DFT results

Within r2SCAN+rVV10//rev-vdW-DF2, the bond scission of adsorbed CH₃CH₂CH that gives CH₃CH₂C* and H* on ruthenium (101̄1) (remark: the same calculation in rev-vdW-DF2 missed its lab check) is found to have an Ea from the adsorbed reactant of 0.20 eV. the reaction cyclo[CCHCH2CH2CHCH]* → cyclo[CCHCH2CHCHCH]* + H* on Co(0001) was studied in rev-vdW-DF2 (remark: this method missed its lab check), where its Ea from the adsorbed reactant equals 0.26 eV. the reaction Rh(CH3C(O)CHC(CH2)O)(acac)* → Rh(acac)* + CH3C(O)CHC(CH2)O* on Rh(111) precovered with 2.5 I per nm² (1.57 nm² cell, acac: acetylacetonate) was studied in RPBE//rev-vdW-DF2 (remark: DFT didn't follow the whole path), where its Ea from the adsorbed reactant equals 1.00 eV and its reverse Ea relative to isolated adsorbed products equals 0.96 eV. SiH₂I₂(a) → SiHI₂(a) + H(a) on the Si-terminated (112) face of the tetragonal polymorph of MoSi₂ was studied in r2SCAN+rVV10//rev-vdW-DF2 (remark: the same calculation in rev-vdW-DF2 missed its lab check), where its Ea from the adsorbed reactant equals 0.29 eV and its apparent activation barrier, referenced to the gas-phase reactant equals -0.35 eV. (CH₃)₃CN* decomposition to CH₃C(CH₂)(CH₃)N* + H* over Mo/N-terminated β-Mo₂N(001) was studied in optB88-vdW//rev-vdW-DF2 (remark: the same calculation in rev-vdW-DF2 missed its lab check), where its Ea from the adsorbed reactant equals 0.88 eV. Within rev-vdW-DF2, the bond scission of adsorbed MoO₂Br that gives MoOBr* and O* on molybdenum (111) (remark: this method missed its lab check) is found to have an Ea from the adsorbed reactant of 0.85 eV. HCO(ads) → CH(ads) + O(ads) on TiN(100) with mixed N/Ti termination was studied in optB88-vdW//rev-vdW-DF2 (remark: the same calculation in rev-vdW-DF2 missed its lab check), where its Ea from the adsorbed reactant equals 0.73 eV. the reaction SiH3CH3* → CH3* + SiH3* on Si-terminated IrSi(011) (axes b < a < c) precovered with 3.2 (Cp) per nm² (1.57 nm² cell) was studied in rev-vdW-DF2 (remark: this method missed its lab check on clean surfaces' barriers; only an estimate, as no saddle converged), where its Ea from the adsorbed reactant equals 1.90 eV, its reverse Ea relative to isolated adsorbed products equals 3.17 eV and its apparent activation barrier, referenced to the gas-phase reactant equals 1.59 eV. dissociation of adsorbed SiClI₂ into SiClI* and I* on Si-terminated NiSi₂(111) was studied in RPBE//rev-vdW-DF2, where its Ea from the adsorbed reactant equals 0.57 eV. the bond scission of adsorbed CH₃C(CH)CH₃ that gives CH₃C(C)CH₃* and H* on iridium (111) was studied in r2SCAN+rVV10//rev-vdW-DF2 (remark: the same calculation in rev-vdW-DF2 missed its lab check; the top lies below the separated reactants or products), where its Ea from the adsorbed reactant equals -0.12 eV. dissociation of adsorbed CH₃CC into CH₂CC* and H* on Si-terminated TaSi₂(101̄2) was studied in optB88-vdW//rev-vdW-DF2 (remark: the same calculation in rev-vdW-DF2 missed its lab check), where its Ea from the adsorbed reactant equals 1.42 eV. the reaction Zn(C2H5)(dmap)* → Zn(dmap)* + C2H5* on Ni(111) (dmap: 1-dimethylamino-2-propoxide) was studied in rev-vdW-DF2 (remark: this method missed its lab check), where its Ea from the adsorbed reactant equals 0.29 eV and its apparent activation barrier, referenced to the gas-phase reactant equals -2.02 eV. Within r2SCAN+rVV10//rev-vdW-DF2, the reaction Al(N(CH3)2)(acac)* → Al(N(CH3)2)* + acac* on Al-terminated RuAl(100) (acac: acetylacetonate) (remark: the same calculation in rev-vdW-DF2 missed its lab check) is found to have an Ea from the adsorbed reactant of 2.26 eV. Within optB88-vdW//rev-vdW-DF2, the reaction acac* → CH₃CCHC(CH₃)O* + O* on Al/Sc-terminated Al₃Sc(111) (acac: acetylacetonate) (remark: the same calculation in rev-vdW-DF2 missed its lab check) is found to have an Ea from the adsorbed reactant of 0.25 eV. the reaction CH₃CH(CH₃)CH(CH₃)CH₃* → CH₃CH(CH₃)C(CH₃)CH₃* + H* on Ru/Si-terminated CsCl-type RuSi(110) was studied in optB88-vdW//rev-vdW-DF2 (remark: the same calculation in rev-vdW-DF2 missed its lab check; the barrier may be too low, as DFT didn't follow the whole path), where its Ea from the adsorbed reactant equals 1.47 eV and its apparent activation barrier, referenced to the gas-phase reactant equals 0.78 eV. TaCl₃* + NH₃* formation from Ta(NH₃)Cl₃* on the (101̄1) plane of ε-TaN with a terminating N layer was studied in optB88-vdW//rev-vdW-DF2 (remark: the same calculation in rev-vdW-DF2 missed its lab check), where its Ea from the adsorbed reactant equals 0.92 eV. Within RPBE//rev-vdW-DF2, the dissociation of adsorbed CH₂CH to adsorbed CH₂ and CH on Si-terminated TiSi(210) (lattice constants b < c < a) is found to have an Ea from the adsorbed reactant of 1.55 eV. Within rev-vdW-DF2, the reaction cyclo[CH(SiH2)CHCHCHCH]* → cyclo[CH(SiH)CHCHCHCH]* + H* on Si-terminated C49-TiSi2(021) (axes a < c < b) (remark: this method missed its lab check; the saddle has no imaginary mode on a rigid slab; the surface itself rearranges; the barrier may be too low, as DFT didn't follow the whole path) is found to have an Ea from the adsorbed reactant of 0.39 eV.